Simulation summary

Calcium diffusing interstitially in Ta₄N₅ in I4/m, no. 87 was studied in r2SCAN, where its Bader charge of Ca in the lowest-energy configuration equals 1.28 e, its magnetic moment of Ca in the lowest-energy state equals 0 Bohr magnetons, its relaxation volume Ω_rel of the lowest-energy state equals 10.2 Å^3 and its nearest calcium-nitrogen separation in the lowest-energy state equals 2.26 Å.
Ca migration by the vacancy mechanism in TaN in P-6m2 (on Ta's site, paired with a vacancy of Ta) was studied in r2SCAN (remark: a structure wasn't relaxed in its final electronic state), where its Bader charge of Ca in the lowest-energy configuration equals 1.28 e, its magnetic moment of Ca in the lowest-energy state equals 0.12 Bohr magnetons, its relaxation volume Ω_rel of the lowest-energy state equals 0.0 Å^3, its nearest calcium-nitrogen separation in the lowest-energy state equals 2.27 Å and its nearest calcium-tantalum separation in the lowest-energy state equals 2.83 Å.
The Ca_Ta defect in TaSi₂ in P6₂22, no. 180 was studied in r2SCAN, where its Bader charge on Ca equals 1.08 e, its local magnetic moment on Ca equals 0 Bohr magnetons, its trace of the relaxation volume tensor equals 10.0 Å^3, its shortest Ca-Si interatomic distance equals 2.66 Å and its shortest Ca-Ta interatomic distance equals 3.25 Å.
Within r2SCAN (VASP), Ca on Ag's site at the coherent twin boundary on (111) in Ag in Fm-3m is found to have a net atomic charge of Ca from Bader analysis, site nearest the fault plane of 1.4 e, a closest calcium–silver contact at the position nearest the plane of the fault of 2.971 Å, an off-site shift Δr(Ca) at the site closest to the fault of 0.00 Å, a Bader charge of Ca far from the fault of 1.4 e, a smallest calcium–silver separation well away from the fault of 2.969 Å and a distance of the Ca atom from its ideal site in the bulk-like region far from the fault of 0.00 Å.
Within r2SCAN, Ca on Ru's site in Ru in P63/mmc is found to have a Bader charge on Ca of 1.14 e, a local magnetic moment on Ca of 0 Bohr magnetons, a trace of the relaxation volume tensor of 7.9 Å^3 and a shortest Ca-Ru interatomic distance of 2.74 Å.
a single interstitial Ca atom in a-SiOCN:H with 11% H (total cell charge +2, mean over cells of the lowest-energy site) was studied in r2SCAN (remark: the glass is a bond-switching model), where its Bader charge on the Ca atom equals 1.71 e and its total magnetic moment equals 0.0 Bohr magnetons.
Within r2SCAN+rVV10, isolated Ca atom on free-standing monolayer 1H-MoS₂ with one Nb-for-Mo substitution (in its adsorbed configuration) is found to have a Bader charge on the Ca atom of 1.54 e, a nearest-neighbour Ca–S distance of 2.62 Å and a nearest-neighbour Ca–Nb distance of 3.37 Å.